Calculated properties

* low-density non-crystalline InGaZnO<sub>4</sub> (mass density 4.75 g/cm³), O atom (bonded to 2 In and 1 Ga at 1.80 to 2.13 Å), sample 1, generated by quenching, no defect introduced: r2SCAN with semicore states (remark: such values missed their lab check; a learned potential made the glass) ¹⁷O QCC (C_Q) 4.12 MHz